Calculated properties

DFT (r2SCAN) run on Ti₉Ge₂N₈ (space group P3̄m1) finished: second-largest principal plasma energy ħω_p as a fraction of the largest = 1, integrated solar absorptance A_sol of an optically flat surface = 33 %, visible light transmittance of a film 10 nm thick = 37 %, −ε′/ε″ (800 nm) = 1.05, reflectance at 800 nm = 72 %, ΔR between polarizations at 800 nm = 5 points
DD-r2SCANH with spin-orbit coupling run on InCdLiP₂ (space group P4̄m2) finished: lowest direct band-to-band transition energy minus band gap in DD-r2SCANH = 0.00 eV
DFT (r2SCAN) run on Ru₂ZrHfTe₂(112) (space group P4̄m2) finished: surface energy per unit area = 1.42 J/m^2
r2SCAN+rVV10 run on Sr7LaBi6Br2 (space group Cm) finished: bulk elastic modulus = 33 GPa
phonons alone in r2SCAN, at 300 K run on Ag₄Li (space group I4/mmm) finished: 300 K mean free path of conduction electrons = 28.6 nm
r2SCAN+U run on Cu₃Y₃O₈ (space group Cmc2₁) finished: magnetic moment per atom = 0.00 Bohr magnetons per atom
DFT (r2SCAN) run on Hf₆Sr₂BaN₉ (space group P3̄m1) finished: magnetic moment per atom = 0.00 Bohr magnetons per atom
HSE06 with spin-orbit coupling where it matters, over all directions run on ilmenite-type ZnTiO3 (space group R-3), carriers: electrons finished: effective mass of electrons = 3.05 m0
r2SCAN+U run on tungsten trioxide (WO₃) (space group Fd3̄m) finished: computed Eg = 3.15 eV; vs experiment: WO3 (P21/c): band gap 2.7 eV (indirect)
r2SCAN+rVV10 run on ZnPdO3 (space group R3c), (11-20) surface finished: E_vac − E_VBM = 6.73 eV
DFT (r2SCAN) run on LuAP (LuAP), (120) surface plane finished: surface energy per unit area = 1.91 J/m^2
Boltzmann equation in r2SCAN, with Ga's mass set to 204.4 run on GaTlCs₆Sb₄ (space group P2₁/m), temperature: 300, mass of: Ga, mass: 204.4 finished: average lattice thermal conductivity at 300 K (BTE, r2SCAN) with the atomic mass of one element changed = 0.18 W/(m K), lattice thermal conductivity along the most conductive direction at 300 K (BTE, r2SCAN, atomic mass of one element changed) = 0.21 W/(m K), κ_lat along the lowest-conductivity axis (T = 300 K, BTE, r²SCAN, mass of one atomic species changed) = 0.12 W/(m K), κL,max/κL,min at 300 K (r²SCAN, BTE, mass of one element modified) = 1.79, r2SCAN BTE isotope-pure κph at T = 300 K, averaged over directions, with one element assigned a different mass = 0.18 W/(m K), mean phonon Γ/ω at 300 K (r2SCAN BTE, atomic mass of one species altered) = 7.70 %